Q: What does r²SCAN+D3(BJ) give for neutral Al on the Cu site (Al_Cu) (next to 4 Al and 8 Pt) in RuPt4Cu2Al in P4/mmm (32-atom cell)?
A: The density of states within about 0.4 eV of the Fermi level is 0.833 states/eV per atom.